With r2SCAN meta-GGA, we obtain for Fe5NaO8 in R3m a magnetic moment of 0.7 μB/atom.
With r2SCAN meta-GGA, we obtain for Ga5Pd in I4/mcm a magnetic moment of 0.0 μB/atom.
Calculations on Cd3B2O4F4 in C2 with r²SCAN+rVV10 yield a magnetic moment of 0.0 μB/atom.
Calculations on Sn5Sb2Te6Se2 in P-3m1 with r²SCAN+rVV10 yield a magnetic moment of 0.0 μB/atom.